Simulation summary

Crystal & System & Method & Remark & Unpaired electrons outside 4f shells (charge +2) & Unpaired electrons outside 4f shells (charge +1) & Unpaired electrons outside 4f shells (charge 0) & Unpaired electrons outside 4f shells (charge -1) \\
\hline
cubic Dy₂O₃ & tantalum replacing dysprosium (Ta_Dy), on the 24d site with 6 O neighbours at a mean 2.28 Å & r2SCAN meta-GGA & the spin is unsure & 0.0 & 1 & 0.0 & 1 \\